Calculated properties

With DFT-r2SCAN, we obtain for a freestanding NW (wire axis ∥ [2-1-10], D = 2.12 nm) of osmium (P6$_3$/mmc) (69 atoms per unit cell) a DOS at E$_F$ of 0.827 states/(eV atom).

With r²SCAN on PBEsol geometries, we obtain for randomly distributed substitutional Cu on Al sites in copper dialuminide (I4/mcm) (2.9 defects per 100 lattice sites, i.e. 4% of the Al sublattice) a DOS at E$_F$ of 0.34 states/(eV atom).

With PBEsol on rescaled r²SCAN geometries, we obtain for a self-supporting film (orientation (110), thickness 0.34 nm) of AlPt (P2$_1$3) (6 atomic planes thick, aluminum outermost on each side, initially 0.65 Å from the aluminum–platinum plane beneath) a DOS at E$_F$ of 0.521 states/(eV atom).

With PBEsol + non-self-consistent spin-orbit coupling on rescaled r²SCAN geometries, we obtain for a freestanding NW (wire axis ∥ [110], D = 0.48 nm) of ruthenium monosilicide (Pm-3m) (6 atoms per unit cell, composition Ru$_3$Si$_3$) a N(E$_F$) (with broadening, E$_F$ within the gap) of 0.298 states/(eV atom).

Calculations on amorphous TiAl (melt-quenched) with DFT-PBEsol (remark: a learned potential made the glass) yield a density of states at the Fermi energy N(E$_F$) of 0.94 states/(eV atom) and an energy above the P4/mmm crystal of 0.213 eV/atom.

Calculations on a self-supporting film (orientation (110), thickness 1.9 nm) of ruthenium aluminide (Pm-3m) (9-atomic-layer slab, ordered O adsorption on the top side at a coverage of 7.9 × 10¹⁴ atoms/cm²) with RPBE on rescaled r²SCAN geometries (remark: functionals differ widely on its moments) yield an electronic density of states D(E$_F$) per atom of the conducting material of 0.912 states/(eV atom).

With DFT-PBEsol, we obtain for amorphous Ti3Al (melt-quenched) (remark: a learned potential made the glass) a density of states at the Fermi energy N(E$_F$) of 1.2 states/(eV atom) and an energy above the P63/mmc crystal of 0.197 eV/atom.

Calculations on a freestanding NW (wire axis ∥ [001], D = 0.62 nm) of rhodium silicide (Pnma) (14 atoms per unit cell, composition Rh$_7$Si$_7$) with DFT-r2SCAN yield a DOS at E$_F$ of 0.156 states/(eV atom).

With PBEsol on rescaled r²SCAN geometries, we obtain for a self-supporting film (orientation (110), thickness 1.34 nm) of molybdenum (Im-3m) (6 ML thick) a DOS at E$_F$ of 0.783 states/(eV atom).

With PBEsol on rescaled r²SCAN geometries, we obtain for a freestanding NW (wire axis ∥ [10-10], D = 0.47 nm) of ruthenium (P6$_3$/mmc) (6 atoms per unit cell) a DOS at E$_F$ of 1.51 states/(eV atom).

Calculations on a freestanding NW (wire axis ∥ [111], D = 0.42 nm) of cobalt aluminide (Pm-3m) (6 atoms per unit cell, composition Al$_3$Co$_3$) with RPBE on rescaled PBEsol geometries yield a DOS at E$_F$ of 0.900 states/(eV atom).

With r²SCAN on PBEsol geometries, we obtain for randomly placed Ta vacancies in Ta2N (P-3m1) (3.0 per 100 lattice sites, or 5% of the Ta sites) a DOS at E$_F$ of 0.38 states/(eV atom).

With DFT-PBEsol, we obtain for TiSi$_2$ with an amorphous structure (liquid-quenched) (remark: a learned potential made the glass) a density of states at the Fermi energy N(E$_F$) of 0.51 states/(eV atom) and an energy above the Fddd crystal of 0.282 eV/atom.

With LDA on PBEsol geometries, we obtain for randomly distributed substitutional Ru on Al sites in Al$_3$Ru$_2$ (I4/mmm) (3.0 defects per 100 lattice sites, i.e. 5% of the Al sublattice) (remark: run without spin, though such a defect may be magnetic) a DOS at E$_F$ of 0.41 states/(eV atom).

Calculations on a free-standing 0.43 nm diameter [110] nanowire of NbAs (I41md) (4 atoms per repeat, as Nb2As2) with DFT-r2SCAN (remark: magnetic here, unlike the bulk, perhaps spuriously) yield a DOS at E$_F$ of 0.259 states/(eV atom).

With LDA on PBEsol geometries, we obtain for randomly distributed Mo vacancies in AlMo$_3$ (Pm-3n) (12.0 defects per 100 lattice sites, i.e. 16% of the Mo sublattice) a DOS at E$_F$ of 0.68 states/(eV atom).

Calculations on H atoms randomly occupying interstitial sites in aluminum (Fm-3m) (defect-to-lattice-site ratio 2.9:100) with DFT-PBEsol yield a DOS at E$_F$ of 0.40 states/(eV atom).

Calculations on a freestanding NW (wire axis ∥ [100], D = 0.45 nm) of platinum silicide (Pnma) (6 atoms per unit cell, composition Pt$_3$Si$_3$) with PBEsol on rescaled r²SCAN geometries (remark: partly reconstructed from the ideal cut) yield a N(E$_F$) (with broadening, E$_F$ within the gap) of 0.0018 states/(eV atom).

Calculations on randomly distributed substitutional Al on Hf sites in HfAl$_3$ (I4/mmm) (6.2 point defects per 100 sites of the D0₂₂ lattice, corresponding to 25% of the hafnium sites) with LDA on PBEsol geometries yield a DOS at E$_F$ of 0.36 states/(eV atom).

Calculations on a self-supporting film (orientation (100), thickness 5.01 nm) of copper (Fm-3m) (28 ML thick) with PBEsol on rescaled r²SCAN geometries yield a DOS at E$_F$ of 0.298 states/(eV atom).

Calculations on a self-supporting film (orientation (10-10), thickness 0.84 nm) of molybdenum phosphide (P-6m2) (6 atomic layers thick, inequivalent surfaces, P termination on top) with PBEsol on rescaled r²SCAN geometries yield a DOS at E$_F$ of 0.828 states/(eV atom).

With DFT-PBEsol, we obtain for randomly distributed Al vacancies in TiAl$_2$ (Cmmm) (6.2 defects per 100 lattice sites, i.e. 9% of the Al sublattice) a DOS at E$_F$ of 0.65 states/(eV atom).

Calculations on a self-supporting film (orientation (100), thickness 0.66 nm) of cobalt monosilicide (P2$_1$3) (12 atomic planes, top and bottom both Co/Si-terminated, each 0.87 Å from the next Co/Si layer inward as cut, ordered overlayer of 5.2 F adatoms per nm² on the upper surface) with RPBE on rescaled r²SCAN geometries (remark: functionals differ widely on its moments) yield an electronic density of states D(E$_F$) per atom of the conducting material of 0.437 states/(eV atom).

With r²SCAN on rescaled PBEsol geometries, we obtain for a free-standing 1.39 nm thick (0001) film of Co (P63/mmc) (7 atomic layers) a DOS at E$_F$ of 0.798 states/(eV atom).